DFT results

DFT-LDA predicts that tetragonal NiCoP in P4/nmm, no. 129 (biaxially strained by +1.5% in the (100) plane) (remark: doubtful: the average over energy may be far from the value at the Fermi level itself, and can even change the other way) has a mean density of states in a window of roughly ±0.2 eV centred on EF of 0.224 states/eV per atom.

HSE06 hybrid DFT gives tetragonal RuSrBa₂S₆ in I4/m, no. 87 (4.5 GPa) a magnetic moment per atom of 0.00 μ_B/atom.

AM05 predicts that tetragonal GaNi₆Mg in P4/mmm, no. 123 (same cell size and shape as MgPt₆Ga) has a calculated electronic band gap of 0.00 eV.

HSE06 hybrid DFT predicts that trigonal GaAlN₂ in P3̄m1, no. 164 has a calculated electronic band gap of 3.14 eV.

r²SCAN+D3(BJ) gives N3Cl in Cmc21 (at 1 GPa) an average electron effective mass of 1.37 mₑ.

OFR2 gives Ag2PdSe2 in Cmc21 a V/N of 19.8 Å³/atom.

PBEsol0 predicts that trigonal Zr₂Hf₂SSe₇ in P3m1, no. 156 (biaxially strained by +3% in the (0001) plane) has a calculated electronic band gap of 1.77 eV.

r2SCAN meta-GGA predicts that antifluorite Mg₂C (-2% axial strain in the [111] direction) has a V/N of 13.1 Å³/atom.

HSE06 hybrid DFT gives monoclinic GaIn₃As₃P in Cm, no. 8 a calculated electronic band gap of 0.78 eV.

vdW-DF-cx predicts that cubic PtN₂ in Pa3̄, no. 205 has a mh* (harmonic average over directions) of 0.279 mₑ.

r2SCAN meta-GGA gives tetragonal Sn₄Co₈CaSr in I422, no. 97 an E_form of -0.08 eV/atom.

PET-MAD-S 1.6 (machine-learned potential) gives trigonal TiAg₂N₂ in P3̄m1, no. 164 an E_form of -0.33 eV/atom.

HSE06+D3 predicts that monoclinic C₁₃H₁₀N₄Te₅ in C2, no. 5 (biaxially strained by +0.75% in the (010) plane) has a largest C–ligand distance in the first coordination shell of 1.419 angstrom.

DFT (PBEsol) gives tetragonal Cu₃SrO₄ in P4/mmm, no. 123 (remark: doubtful) a spin polarization near EF of 28.22 %.

DFT (PBEsol) gives orthorhombic AlHg₂CuTe₄ in Pmn2₁, no. 31 (-3% axial strain in the [100] direction) (remark: doubtful: the gap is so narrow that the bands may be crossed or inverted) a calculated lowest direct band-gap energy E_dir of 0.077 eV.

r2SCAN meta-GGA gives trigonal CrTa₂Ba₃O₉ in P3̄m1, no. 164 (uniaxial [0001] strain of +2%, laterally clamped) a magnetic moment per atom of 0.13 μ_B/atom.

r2SCAN meta-GGA gives CaNbS3 in Pm-3m an E_form of -1.38 eV/atom.

AM05 predicts that monoclinic LaLi₂SbTe₃S in Pm, no. 6 (remark: doubtful: it includes the strain energy of another functional's geometry) has an E_form of -1.00 eV/atom.

LDA+SOC predicts that USbBi in P4/nmm has a mean density of states in a window of roughly ±0.4 eV centred on EF of 1.737 states/eV per atom, a maximum local spin moment of 1.440 μ_B and a max. abs. orbital moment on a single atom of 2.756 μ_B.

HSE06 hybrid DFT predicts that Y2NiZnO6 in R-3 has a calculated lowest direct band-gap energy E_dir of 2.985 eV and a mh* (harmonic average over directions) of 1.381 mₑ.

PET-OMat-S (machine-learned potential) gives monoclinic Pd₄TiHf₂P₄ in Pm, no. 6 (-1.5% axial strain in the [001] direction) an elastic strain energy of 2.091 meV atom⁻¹ and a uniaxial tensile stress (negative in compression) of -2.596 GPa.

DFT-LDA predicts that NbWMo2 in Fm-3m (on the lattice of NbWCr2) has a calculated electronic band gap of 0.00 eV.

OFR2 gives tetragonal AuNb₈ in I4/mmm, no. 139 (biaxially strained by +1% in the (001) plane) a calculated electronic band gap of 0.00 eV.

MACE-MPA-0+D3(BJ) (machine-learned potential) gives triclinic C₉H₇As₃ in P1̄, no. 2 (1 GPa) a V/N of 13.2 Å³/atom.

DFT-LDA gives tetragonal ZnPt₄Ru in P4/mmm, no. 123 (remark: doubtful: it includes the strain energy of another functional's geometry) an E_form of -0.21 eV/atom.

r2SCAN meta-GGA predicts that tetragonal Al₂PtRh in P4/mmm, no. 123 has a mean density of states in a window of roughly ±0.2 eV centred on EF of 0.255 states/eV per atom and a mean Fermi velocity ⟨vF⟩ of 8.522 10⁵ m/s.

r2SCAN meta-GGA predicts that rhombohedral Ru₇W₆ in R3̄m, no. 166 has a lowest Γ-point phonon frequency excluding acoustic modes (imaginary reported as negative) of -87.25 cm^-1.

AM05 predicts that orthorhombic Ga₃Na₄Ge in Pmm2, no. 25 has a mean density of states in a window of roughly ±0.2 eV centred on EF of 0.525 states/eV per atom.

DFT-LDA gives tetragonal CoAu₂Nb in P4/mmm, no. 123 (same cell size and shape as NbIr₂Co) a magnetic moment per atom of 0.00 μ_B/atom.

rigid-ion Morse (force field) predicts that tetragonal Zr₄MgSr₃O₁₂ in P4̄2m, no. 111 has a lowest Γ-point phonon frequency excluding acoustic modes (imaginary reported as negative) of -139.1 cm^-1.

r²SCAN+D3(BJ) predicts that orthorhombic CF₄ in Cmc2₁, no. 36 (1 GPa) has an average electron effective mass of 0.66 mₑ.

SevenNet-0 (machine-learned potential) gives tetragonal PdNi₁₁Hf₂Ca₂ in I4/mmm, no. 139 a bulk modulus K of 147 GPa.